First-principles data

We ran DFT-HSE06 on a B-on-Mo substitution in 2H-molybdenum(IV) selenide (P63/mmc, No. 194) (using elemental reference phases for the atomic chemical potentials) (remark: a hybrid suits this metal reservoir poorly; not checked against measurements) and found that its formation energy with Fermi level at valence band top (charge -2) is 6.74 eV.
We ran DFT-HSE06 on a Be-on-Si substitution in 4H-carborundum (Wyckoff 2b site, 4-fold coordinated by C, mean neighbour distance 1.89 Å) (remark: may be too deep; a lower state may be missing; the host's gap may be too narrow) and found that its transition level above valence band (0/-1) is 0.40 eV, its transition level below conduction band (0/-1) is 2.74 eV, its transition level above valence band (-1/-2) is 1.13 eV and its transition level below conduction band (-1/-2) is 2.01 eV. In experiments on SiC (6H, P63mc), the defect level above the valence band is 0.6 eV (for Be, acceptor, deep Be centres with adjacent C vacancy), the defect level above the valence band is 320 meV (for Be, acceptor), the defect level above the valence band is 0.6 eV (for Be, acceptor, second level, thermal ionisation) and the defect level above the valence band is 0.6 eV (for Be, acceptor, second of two levels, p-type, Hall effect).
When an interstitial N2 molecule in 10:1:1 amorphous In-Ga-Zn oxide (ratio In:Ga:Zn) (cavity-adjacent site, molecular η¹-N2 when q = 0, terminal N not metal-coordinated, bound N at r(Zn–N) = 2.32 Å, EC − EF = 0, relative to N2(g)) is calculated with HSE06 (relaxed in HSE06) (remark: a learned potential made the glass; not checked against measurements; without dispersion; one site in one model), the formation energy (charge 0) is 2.01 eV.
We ran DFT (LDA) on non-polar orthorhombic (Pbcn) HfO2 with Sn on 3.12% of the cation sites (stress-free, one quasi-random Hf31SnO64 cell) (remark: not checked against measurements) and found that its shortest edge of the pseudocubic cell is 4.880 Å, its middle edge of the pseudocubic cell is 5.148 Å and its longest edge of the pseudocubic cell is 5.646 Å.
We ran DD-PBE0 on an O vacancy in amorphous In-Ga oxide (In:Ga = 2:1) (180-atom sample no. 5) (remark: a learned potential made the glass; not checked against measurements; corrected for the glass's own relaxation) and found that its long-range migration barrier from the deepest site (charge +2) is 1.03 eV.
When the surface reaction cyclo[CCCHCHCHCH]* → CCHCHCHCHC* on a Mo3Si(110) surface terminated by Si is calculated with rev-vdW-DF2, the C-C distance in the transition state (breaking bond) is 2.20 Å, the magnitude of the transition state's imaginary frequency (rigid slab) is 286 cm-1, the net Bader charge on the adsorbate in the transition state is -1.74 e and the zero-point correction to the forward barrier is -0.11 eV.
We ran PBEsol on HSE06 geometries on the N interstitial in monoclinic zirconium oxide (P21/c, No. 14) (charge -2, spin 1/2, about C1 symmetry, nucleus: Zr with 7 O at 2.08 to 2.40 Å and 1 N at 2.12 Å, 2.12 Å from the atom with the most spin) (remark: this charge is never the stable one; the isotropic part lacks core polarization) and found that its axial ⁹¹Zr hyperfine coupling b (A∥ = a + 2b) is 0.15 MHz.
We ran optB88-vdW//r2SCAN+rVV10 on the reaction aniline → C6H6N* + H* (by C-H scission) on pristine RuO2(110) (1.18 nm² periodic slab model) (remark: r2SCAN+rVV10 missed its lab check on barriers; its electronic state is in doubt; r2SCAN+rVV10's magnetism here may be an artefact) and found that its activation barrier (from the adsorbed state) is 0.69 eV and its transition-state energy (relative to the separated reactants) is -1.78 eV.